Within r2SCAN meta-GGA, Y-segregated Mo(001)/TiN(001) coincidence interface (optimal segregation site, A = 0.79 nm² per solute, coincidence lattice of 8:9 surface meshes, azimuthal rotation 45°, TiN strained by -0.7% and -0.7%) (remark: an idealized interface, with no sites tried inside the TiN) is found to have a shortest Y-N distance from the solute of 2.39 Å, a shortest Y-Mo distance from the solute of 2.95 Å, a shortest Y-Ti distance from the solute of 3.18 Å, a Bader charge of the Y solute of 1.53 e, a Hirshfeld magnetic moment of the Y solute of 0.00 μB and a Voronoi volume of the Y solute of 19.2 Å³.